Computed values

[r²SCAN] BaGa4Sn(11-20) surface in P3m1, trigonal, 9.5 Å film: density of states within about 0.2 eV of the Fermi level = 0.389 states/eV per atom
[GGA-PBEsol] CSi3 in P3m1, (11-20) surface, 5.1 Å film: density of states within about 0.2 eV of the Fermi level = 0.441 states/eV per atom
[optB88-vdW] TiW(010) surface in Cmmm, orthorhombic, 6.8 Å film: density of states within about 0.2 eV of the Fermi level = 1.618 states/eV per atom
[WC] α-hafnium: density of states within about 0.2 eV of the Fermi level = 0.813 states/eV per atom